With rev-vdW-DF2, we obtain for ikunolite (Bi₄S₃) a net magnetization of 0.0 μ_B/atom.
Calculations on HgIn₄As₄Se (R3m, no. 160) with HSE06+D3 yield a net magnetization of 0.0 μ_B/atom.
With HSE06 hybrid DFT, we obtain for Rh₂UO₆ (P4₂/mnm, no. 136) a net magnetization of 0.0 μ_B/atom.
Calculations on olivine-type CaMgGeO₄ with r2SCAN meta-GGA yield a net magnetization of 0.0 μ_B/atom.
Calculations on cobalt antimony sulfide (P2₁3, no. 198) with r2SCAN meta-GGA yield a net magnetization of 0.0 μ_B/atom.
With r2SCAN meta-GGA, we obtain for CaPd5Si (P4/mmm) a net magnetization of 0.0 μ_B/atom.
Calculations on Ba₄InBi₄ (P4₂/nmc, no. 137) with r2SCAN meta-GGA yield a net magnetization of 0.0 μ_B/atom.
Calculations on CuIn₃Sb₂Te₂ (P4̄m2, no. 115) with r2SCANh yield a net magnetization of 0.0 μ_B/atom.